compound  space group  case  method  result
TiMoHfC3  P3m1  -  DFT (r2SCAN)  minimum optical phonon frequency ω_min at the Γ point (imaginary modes negative) 56.22 cm^-1
Ba2CdIn  Fm-3m  lattice parameters set to Ba2ZnIn values  DFT (LDA)  density of electronic states g(E) within roughly 0.2 eV on either side of the Fermi level 0.646 states/eV per atom; Fermi velocity averaged over the Fermi surface 5.547 10⁵ m/s
TaRuNiCu  Pmmm  ε_biax = -0.8% in the (001) plane  hybrid DFT (HSE06)  minimum optical phonon frequency ω_min at the Γ point (imaginary modes negative) 129.3 cm^-1
La6P2Se3S  C2  -  DFT (r2SCAN)  density 5.800 g/cm³; average nearest-neighbour interatomic distance 2.978 Å; unit-cell parameter a 7.406 Å; cell parameter along the b axis 12.89 Å; c 7.409 Å; angle β between the conventional lattice vectors a and c 109.5 degrees
LaYTa2O8  P2  +1.2% biaxial strain in the (001) plane  DFT (r2SCAN)  longest Ta–neighbour distance in the first coordination sphere 2.222 Å; ε_zz (z normal to the (001) plane) -0.872 %
AgLuZn  P-62m  -  DFT-PBEsol  incompressibility 90 GPa
TaCu3  P4/mmm  -  N12-SX  theoretical bandgap 0.00 eV
Ag2SbAlSe4  I-4  -  PBEsol+D3(BJ)  theoretical smallest valence-to-conduction band gap at the same k-point 1.241 eV
rocksalt GaTe  Fm-3m  ε_biax = +0.75% in the (001) plane  optPBE-vdW  density of electronic states g(E) within roughly 0.2 eV on either side of the Fermi level 0.465 states/eV per atom; Fermi velocity averaged over the Fermi surface 9.912 10⁵ m/s; energy relative to the unstrained structure 0.486 meV atom⁻¹; mean biaxial stress (tension positive) 0.543 GPa
K2PbSe2O8  R-3m  -  DFT (r2SCAN)  volume 15.3 Å³/atom
MgCd3S2Se2  R3m  -  DFT-PBEsol  c13 38.78 GPa; c33 86.67 GPa; c44 14.01 GPa; Poisson's ratio (Hill) 0.365; isotropic aggregate V_P 4.049 km/s; v_t (polycrystal) 1.867 km/s
Zr2Ag3  P4/nmm  -  vdW-DF-cx  density of electronic states g(E) within roughly 0.2 eV on either side of the Fermi level 0.641 states/eV per atom